| formula | symmetry | system | functional | remark | result |
|---|---|---|---|---|---|
| B2 CoFe | - | Cu_Fe defect, 1 in every 16 substituted | r2SCAN+rVV10 | - | electronic DOS in a window of about ±0.4 eV centered on the Fermi energy 0.332 states/eV per atom; spin polarization ratio near the Fermi energy -16.20 %; net magnetic moment of the simulation cell (spin only) 72.19 μ_B; maximum local spin moment 3.059 μ_B |
| ordered In3Se3.5S0.5 | R3m | dopants far apart | r2SCAN+rVV10 | doubtful: it includes the strain energy of another functional's geometry | energy of the pair relative to the two isolated defects 0.057 eV |
| ZrNH | F-43m | (110) slab, 5.3 Å slab | HSE06 | - | extent of the slab's atomic coordinates along the surface normal 4.575 Å; shortest interatomic distance 1.997 Å |
| RbTlI2 | R3m | - | MACE-MPA-0 (machine-learned potential) | - | mean atomic volume 48.8 Å³ per atom |
| MgSnGe2O6 | C2/c | - | PBEsol | - | calculated minimum vertical band gap 1.970 eV |
| Ba5Sr4Ca4 | P-1 | Y_Sr defect, 1 in every 8 substituted | r²SCAN | - | electronic DOS in a window of about ±0.4 eV centered on the Fermi energy 1.371 states/eV per atom |
| RuCoAl | F-43m | neutral Al-on-Ru antisite, 24-atom cell, from the pure elements | PET-OMat-S (machine-learned potential) | - | formation energy E_f -0.16 eV |
| Ti4GaSn | P-6m2 | - | PET-OMAD-S (machine-learned potential) | without LO-TO splitting | highest phonon wavenumber at q = 0 (without LO–TO splitting) 305 cm^-1 |
| FePd2Au | P4/mmm | - | r²SCAN | doubtful: it relaxed to a cell whose proportions differ from the given one's by over 8% | wavenumber of the lowest-lying optical phonon at the Brillouin zone centre (negative if imaginary) 87.11 cm^-1 |
| Co2CuAgAl4 | C222 | - | MACE-MPA-0 (machine-learned potential) | - | ΔEf -0.29 eV atom⁻¹ |
| NbNi2Te2Se | P21/m | sheet, 1 layer | rVV10 | - | electronic DOS in a window of about ±0.2 eV centered on the Fermi energy 0.521 states/eV per atom |
| Ag2PdO2 | C2/m | (110) slab, 11.3 Å slab | mBEEF | doubtful: it includes the strain energy of another functional's geometry | surface energy γ 1.12 J m-2 |